Calculated properties

r²SCAN run on ordered Si0.5Sn0.5 (P3m1), (0001) in-plane biaxial strain of -2.25% finished: theoretical minimum direct band gap = 0.977 eV
HSE06 run on Ba2ZnSbBi (Cmc2_1) finished: theoretical minimum direct band gap = 0.546 eV
WC run on NaF2H (R-3m) finished: theoretical minimum direct band gap = 7.216 eV
M06-HF run on magnesium methanide (Fm-3m) finished: theoretical minimum direct band gap = 6.213 eV
r²SCAN0 run on C12H6N2O2S2 (P2_1/c), at 2 GPa finished: theoretical minimum direct band gap = 2.290 eV
MS-PBEl run on Ca2ScSbO6 (Fm-3m) finished: theoretical minimum direct band gap = 4.200 eV
HSE06 run on CaWO4 (I41/a) finished: theoretical minimum direct band gap = 5.740 eV
vdW-DF run on LuGa2Al4P7 (Imm2), at 2 GPa finished: theoretical minimum direct band gap = 1.408 eV
rVV10 run on C12H8N2O4 (P-1), at 2 GPa finished: theoretical minimum direct band gap = 2.241 eV
HSE06 run on Li7TaO6 (R3), +4.5% [11-20]/[1-100] shear strain finished: theoretical minimum direct band gap = 6.335 eV, harmonic average of the effective mass of holes over crystal directions = 1.161 m₀, strain energy E_s = 3.195 meV per atom, stress in shear = 2.446 GPa
DD-r²SCANH run on Zn2HgS2Te (I-4m2) finished: theoretical minimum direct band gap = 1.251 eV
HISS run on Li2TiN2 (P-3m1) finished: theoretical minimum direct band gap = 3.221 eV
HSE06 run on In4GaP3As2 (Imm2), (001) in-plane biaxial strain of -1% finished: theoretical minimum direct band gap = 1.013 eV, strain energy E_s = 1.044 meV per atom, half-trace of the in-plane stress tensor (compression negative) = -0.921 GPa
B3LYP run on inverse spinel dimagnesium titanate (Imma) finished: theoretical minimum direct band gap = 4.557 eV
CAM-B3LYP run on In3Ga4AlAs8 (Pm), -1% biaxial strain in the (010) plane finished: theoretical minimum direct band gap = 3.119 eV
HSE06+D3(BJ) run on C2H2Cl4 (P2_1/c) finished: theoretical minimum direct band gap = 6.761 eV